DFT results

| Formula | Space group | Case | Method | Remark | Result |
|---|---|---|---|---|---|
| rutile germanium(IV) oxide | P42/mnm | Zn_Ge center | r2SCAN | - | unpaired-spin count for q = -1 1; unpaired-spin count for q = -2 0.0 |
| trimolybdenum silicide | Pm-3n | 0.2 at% Mo above stoichiometry | RPBE + transition-state theory with r2SCAN vibrations | the same calculation in r2SCAN missed its lab check on diffusion in compounds; a lower path may exist | E_a of the net-transport (non-tracer) diffusivity of Mo at 300 °C 3.54 eV; log10 of the mass-transport (non-tracer) diffusion coefficient of Mo in cm²/s at 100 °C -48.3; log10 of the mass-transport (non-tracer) diffusion coefficient of Mo in cm²/s at 300 °C -31.7; log10 of the mass-transport (non-tracer) diffusion coefficient of Mo in cm²/s at 400 °C -27.1 |
| gaseous Hf(vinyl)(OMe)3 | - | name: trimethoxo(vinyl)hafnium | PBE0-D3(BJ)//ωB97X-D3(BJ) | not checked against measurements | IP_vert 8.98 eV; IP_ad 8.08 eV |
| reaction MoCl5* + Si* → MoCl4* + SiCl* on Si-terminated hexagonal MoSi2(10-11) | - | - | optB88-vdW//rev-vdW-DF2 | the same calculation in rev-vdW-DF2 missed its lab check; the surface itself rearranges | transition-state energy relative to the separately adsorbed reactants 1.13 eV |